r2SCAN run on L12 NbRu3 [Pm-3m] finished: unit-cell parameter a = 3.871 Å, ρ = 11.34 g cm⁻³, mean distance to the closest neighbouring atom = 2.737 Å, Nb–neighbour distance averaged over the 12 closest atoms = 2.737 Å
r2SCAN run on Al2Cu2NiRhHf2 [P-4m2], Ru atom occupying a Rh lattice site, on 1 of 4 sublattice sites finished: unit-cell parameter a = 4.354 Å, cell parameter along the c axis = 6.185 Å, average distance from the dopant site to its 8 nearest neighbors = 2.684 Å, volume change per atom = -0.021 %
r2SCAN run on anti-CdI2-type Ta2C, Ir atom occupying a Ta lattice site, on 1 of 18 sublattice sites finished: unit-cell parameter a = 3.104 Å, cell parameter along the c axis = 4.912 Å, average distance from the dopant site to its 3 nearest neighbors = 2.234 Å, volume change per atom = -0.995 %
r2SCAN run on YVO4 [I41/amd], Ba substituting for Y, 1 in 6 finished: unit-cell parameter a = 7.238 Å, cell parameter along the c axis = 6.383 Å, average distance from the dopant site to its 8 nearest neighbors = 2.565 Å, volume change per atom = 4.463 %
r2SCAN+D3(BJ) run on PtSn2S3Se3 [P3m1], I atom occupying a Se lattice site (site 1 of 3), on 1 of 12 sublattice sites finished: unit-cell parameter a = 3.718 Å, cell parameter along the c axis = 17.71 Å, average distance from the dopant site to its 3 nearest neighbors = 3.021 Å, volume change per atom = 2.215 %
r2SCAN run on GaTa2C MAX phase [P6_3/mmc], Co atom occupying a Ta lattice site, on 1 of 16 sublattice sites finished: unit-cell parameter a = 3.112 Å, cell parameter along the c axis = 13.36 Å, average distance from the dopant site to its 3 nearest neighbors = 2.056 Å, volume change per atom = -1.151 %
r2SCAN run on Na3AsSe3 [R3c] finished: unit-cell parameter a = 11.88 Å, cell parameter along the c axis = 8.599 Å
r2SCAN run on CuNb2Ti [P4mm] finished: unit-cell parameter a = 3.289 Å, cell parameter along the c axis = 5.979 Å, ρ = 7.630 g cm⁻³, mean distance to the closest neighbouring atom = 2.753 Å, closest atom–atom distance = 2.736 Å
r2SCAN run on Ga4AlAs5 [Cm], Sn substituting for Ga (site 2 of 2), 1 in 12 finished: unit-cell parameter a = 6.987 Å, b-axis lattice constant = 20.24 Å, cell parameter along the c axis = 4.044 Å, average distance from the dopant site to its 4 nearest neighbors = 2.637 Å, volume change per atom = 2.840 %
r2SCAN run on ZnBaGe3 [I4mm] finished: unit-cell parameter a = 4.738 Å, cell parameter along the c axis = 10.05 Å, ρ = 6.193 g cm⁻³, mean distance to the closest neighbouring atom = 2.783 Å, closest atom–atom distance = 2.593 Å
r2SCAN run on CoTi5 [P6_3/mmc] finished: unit-cell parameter a = 5.502 Å, cell parameter along the c axis = 7.284 Å
r2SCAN run on MnCrV3 [C2/c] finished: unit-cell parameter a = 4.095 Å, b-axis lattice constant = 14.54 Å, cell parameter along the c axis = 4.070 Å
PBEsol run on Mn2Ge [P6_3/mmc] finished: unit-cell parameter a = 4.110 Å, cell parameter along the c axis = 4.976 Å, ρ = 8.328 g cm⁻³, mean distance to the closest neighbouring atom = 2.411 Å, closest atom–atom distance = 2.373 Å
r2SCAN run on In2Al2PSb3 [Pm] finished: unit-cell parameter a = 7.559 Å, b-axis lattice constant = 4.367 Å, cell parameter along the c axis = 7.620 Å
PBEsol run on Fe4Pt3Ni7 [P4/mmm], Li substituting for Ni (site 4 of 4), 7.14% Li finished: unit-cell parameter a = 2.605 Å, cell parameter along the c axis = 24.41 Å, average distance from the dopant site to its 12 nearest neighbors = 2.523 Å, volume change per atom = 0.279 %
r2SCAN run on Nb2B3 [Cmcm] finished: unit-cell parameter a = 3.309 Å, b-axis lattice constant = 19.49 Å, cell parameter along the c axis = 3.128 Å
r2SCAN run on Pt2Co7TaTi2 [P2/m], Rh atom occupying a Co lattice site (next to 8 Co, 2 Ta and 2 Ti), on 1 of 14 sublattice sites finished: unit-cell parameter a = 5.229 Å, b-axis lattice constant = 3.644 Å, cell parameter along the c axis = 8.215 Å, average distance from the dopant site to its 12 nearest neighbors = 2.589 Å, volume change per atom = 1.369 %
r2SCAN run on L10 RhV, Ni atom occupying a Rh lattice site, on 1 of 16 sublattice sites finished: unit-cell parameter a = 2.703 Å, cell parameter along the c axis = 3.639 Å, average distance from the dopant site to its 12 nearest neighbors = 2.620 Å, volume change per atom = -0.776 %
rVV10 run on TaS2 [R-3m], Ru atom occupying a Ta lattice site, on 1 of 8 sublattice sites finished: unit-cell parameter a = 3.401 Å, cell parameter along the c axis = 36.04 Å, average distance from the dopant site to its 6 nearest neighbors = 2.458 Å, volume change per atom = -0.695 %
r2SCAN run on Cu3PS4 [Pmn21], B substituting for P, 1 in 4 finished: unit-cell parameter a = 7.148 Å, b-axis lattice constant = 6.237 Å, cell parameter along the c axis = 6.022 Å, average distance from the dopant site to its 4 nearest neighbors = 1.942 Å, volume change per atom = -2.119 %
rev-vdW-DF2 run on ordered Ga0.5Al0.25In0.25Te0.5S0.5 [Cm] finished: unit-cell parameter a = 6.831 Å, b-axis lattice constant = 3.951 Å, cell parameter along the c axis = 16.23 Å, ρ = 4.555 g cm⁻³, mean distance to the closest neighbouring atom = 2.547 Å, Te–neighbour distance averaged over the 3 closest atoms = 2.647 Å
r2SCAN run on InAg2BSe4 [I-4] finished: unit-cell parameter a = 5.924 Å, cell parameter along the c axis = 10.70 Å, ρ = 5.813 g cm⁻³, mean distance to the closest neighbouring atom = 2.292 Å, Ag–neighbour distance averaged over the 4 closest atoms = 2.666 Å
r2SCAN run on Al3Pt5 [Pbam], Ir atom occupying a Pt lattice site (next to 5 Al and 7 Pt), on 1 of 20 sublattice sites finished: unit-cell parameter a = 5.424 Å, b-axis lattice constant = 10.77 Å, cell parameter along the c axis = 3.966 Å, average distance from the dopant site to its 12 nearest neighbors = 2.742 Å, volume change per atom = -0.322 %
r2SCAN run on Zr2FeAgF11 [C2/m], Lu atom occupying a Zr lattice site, on 1 of 4 sublattice sites finished: unit-cell parameter a = 9.157 Å, b-axis lattice constant = 6.910 Å, cell parameter along the c axis = 7.685 Å, average distance from the dopant site to its 7 nearest neighbors = 2.182 Å, volume change per atom = -2.270 %